Simulation summary

We ran r²SCAN+rVV10 on the band of the C-C stretch of CH3 bonded to C (mixed with the N-C stretch of CH2 bonded to C and N; the lower in wavenumber of 2 such; 2 modes per cell) at the reacting site after the step O-H* + O-Hf(NEtMe)3* → (O)2Hf(NEtMe)2* + HNEtMe (earlier: Hf(NEtMe)4 binds at O-H and loses NEtMe as HNEtMe) on amorphous SiO2 with a surface OH density of 4.1 nm⁻² (1.5 nm² cell) (remark: such values missed their lab check in r2SCAN+rVV10; one small patch, and a learned potential made the glass; the product may have lower forms) and found that its intensity-weighted ⟨ν̃_harm⟩ is 901 1/cm and its harmonic vibrational frequency upon H-to-D isotopic substitution is 744 1/cm.